First-principles data

[optB88-vdW] NbZn in P4/mmm: formation energy = -0.07 eV/atom
[PBEsol] BeCd2Se3 in Cc, monoclinic: formation energy = -0.62 eV/atom